Simulation summary

* decomposition of N2H4* to NH2NH* + H* over Rh(111) in the presence of coadsorbed cyclopentadienyl (Cp) at 1.3 nm⁻², periodic surface cell of 1.57 square nanometres: rev-vdW-DF2 (remark: this method missed its lab check on clean surfaces' barriers; the clean surface's cell may differ in width) transition-state energy relative to that on the clean surface, both referenced to the gas phase 0.17 eV
* N2H4(ads) → NH2NH(ads) + H(ads) on Ir(211) with 1.6 nm⁻² of preadsorbed hexafluoroacetylacetonate, 1.82 nm² cell, hfac: hexafluoroacetylacetonate: harmonic transition-state theory on RPBE//rev-vdW-DF2 200 °C forward rate constant, log10(k/s⁻¹) 3.8, 300 °C forward rate constant, log10(k/s⁻¹) 5.4, 400 °C forward rate constant, log10(k/s⁻¹) 6.5, log₁₀(k_−1/s⁻¹), reverse step, per site with θ = 1 for each reacting adsorbate, T = 300 °C 3.5